Calculations on Sr3WO6 (space group C2/m) with DFT (PBEsol) yield a computed band gap E_g of 2.94 eV.
Calculations on NiAs-type scandium monotelluride (space group P6₃/mmc, no. 194) (under uniaxial strain of +1% in the [11̄00] direction) with DFT (PBEsol) yield a computed band gap E_g of 0.00 eV.
Calculations on ZnGaAlS₂O₂ (space group C2, no. 5) (biaxially strained by +2% in the (001) plane) with MGGAC yield a computed band gap E_g of 2.20 eV.
With HISS, we obtain for Rh₂ZnIn (space group P4/mmm, no. 123) (biaxially strained by -1% in the (110) plane) a computed band gap E_g of 0.00 eV.